* Si dangling bond (backed by three O) with added F near the interface of SiO2 on Si0.75Ge0.25(110) strained to Si, 4.3 Å into the amorphous SiO2 from interface 2: HSE (remark: one site in one model; the site was built around H, so may be tight; a lower structure may be missing; not checked against measurements) binding energy (positive if bound) relative to a free F atom (charge 0 before and after) 6.91 eV, binding energy (positive if bound) relative to a free F atom (Fermi level at the VBM of Si0.75Ge0.25) 6.34 eV, binding energy (positive if bound) relative to a free F atom (Fermi level at mid-gap of Si0.75Ge0.25) 6.79 eV, binding energy (positive if bound) relative to a free F atom (Fermi level at the CBM of Si0.75Ge0.25) 6.91 eV
* short-circuited NiAl/KNbO$_{3}$/NiAl (001) heterostructure with Ni-terminated NiAl and with KNbO$_{3}$ in the tetragonal P4mm phase, 17 cation planes thick, ending in NbO2, CsCl-type NiAl strained to fit the film, abrupt single-domain model: RPBE on r2SCAN+rVV10 geometries (remark: the same calculation in r2SCAN+rVV10 missed its lab check; sensitive to the k-mesh; carriers spilled into the film in r2SCAN+rVV10, so barriers and fields reflect a pinned band edge, not the interface; includes any change in the interface's bonding) change in the electron barrier on polarization switching (pointing away from the electrode minus toward it) 0.36 eV
* gas-phase dissociation BH2(PH3)⁻ (rearranged) → BH(PH3)⁻ + H: ωB97M-V//ωB97X-D3(BJ) (remark: not checked against measurements) dissociation energy at 0 K 6.78 eV
* clean AlN(000-1)-2×2 with Al adatoms, reaction In(CH3)3(g) → In(CH3)2* + CH3* (dissociative adsorption; In(CH3)2 goes to the N rest atom and CH3 to the Al adatom) at an adatom and the nearest rest atom (bare Al and bare N), 1.00 nm² cell: r2SCAN+rVV10 (remark: not checked against measurements) reaction energy (from the separated reactants to the product, at the best site found) -2.35 eV
* isolated system of one neutral scandium atom and one neutral gallium atom, lowest electronic state found, head-on collision, by centre-of-mass energy: scalar-relativistic CCSD(T) (remark: not checked against measurements) distance of closest approach (at 1000 eV) 0.523 Å, distance of closest approach (at 3000 eV) 0.3586 Å
* reaction Al(acac)* → Al* + acac* on Al/Ir-terminated IrAl(110), acac: acetylacetonate: harmonic transition-state theory on r2SCAN+rVV10//rev-vdW-DF2 (remark: the same calculation in rev-vdW-DF2 missed its lab check on barriers) log10 of the forward rate constant in s⁻¹ (200 °C) -15.8, log10 of the forward rate constant in s⁻¹ (300 °C) -10.9, log10 of the forward rate constant in s⁻¹ (400 °C) -7.4, log10 of the backward rate constant in s⁻¹ (300 °C, per site at unit coverages) 3.8
* Ti diffusion in bulk hcp Ru: RPBE (remark: the same calculation in r2SCAN missed its lab check) energy of the substitutional Ti above the most stable state of Ti there 0.00 eV, energy of the pair of substitutional Ti and a vacancy on Ru sites above the most stable state of Ti there 2.60 eV
* gaseous GaS, name: gallium monosulfide: ωB97X-D3(BJ) zero-point energy 0.029 eV, harmonic wavenumber 465 cm-1